Calculated properties

## Re_4 cluster on the clean ZrN(100) surface, most stable isomer not lying flat on the surface
r²SCAN+rVV10 results
shortest Re-Re distance in the cluster: 2.40 angstrom
min. distance to a surface nitrogen atom: 1.99 angstrom
cluster net charge from Bader analysis: -1.28 e
total Hirshfeld spin moment of the cluster: 3.3 μB
metal–support adhesion energy of the whole cluster, with the free cluster held in its adsorbed shape (positive if bound): 11.99 eV